Simulation summary

- tetragonal Cs2F6Os [I4/mmm]: r²SCAN mean Bader charge on cesium atoms 0.94 e, mean Bader charge on osmium atoms 2.29 e, mean Bader charge on fluorine atoms -0.70 e
- orthorhombic B4ThV [Cmmm]: r²SCAN mean Bader charge on thorium atoms 1.87 e, mean Bader charge on vanadium atoms 1.02 e, mean Bader charge on boron atoms -0.72 e
- tetragonal Si4Zn4Zr5 [I4/m]: r²SCAN mean Bader charge on zirconium atoms 1.25 e, mean Bader charge on zinc atoms -0.13 e, mean Bader charge on silicon atoms -1.43 e
- CuPd3F9 [Cc]: r2SCAN+U mean Bader charge on copper atoms 1.43 e, mean Bader charge on palladium atoms 1.35 e, mean Bader charge on fluorine atoms -0.61 e
- hexagonal CrGe2In3La3 [P-62m]: r²SCAN mean Bader charge on lanthanum atoms 1.36 e, mean Bader charge on chromium atoms 0.02 e, mean Bader charge on indium atoms -0.45 e, mean Bader charge on germanium atoms -1.37 e
- tetragonal Al2BFe2Y [P4/mmm]: r²SCAN mean Bader charge on yttrium atoms 1.61 e, mean Bader charge on iron atoms -1.03 e, mean Bader charge on aluminum atoms 0.65 e, mean Bader charge on boron atoms -0.84 e
- NaAgBiCl5 [C2/c]: r2SCAN+rVV10 mean Bader charge on sodium atoms 0.89 e, mean Bader charge on silver atoms 0.61 e, mean Bader charge on bismuth atoms 1.75 e, mean Bader charge on chlorine atoms -0.65 e
- W10GeSi5 [I422]: r²SCAN mean Bader charge on tungsten atoms 0.31 e, mean Bader charge on germanium atoms -0.71 e, mean Bader charge on silicon atoms -0.47 e